{"formula": "CaCoNi", "sg": "Imma", "xc": "r²SCAN", "colour parameter L*": 82, "a* value": -1, "CIELAB b*": 7, "CIELAB chroma C*": 7}
{"formula": "Hg2PaBr4", "sg": "C2/m", "xc": "r²SCAN+rVV10", "cell volume per atom [Å³/atom]": 35}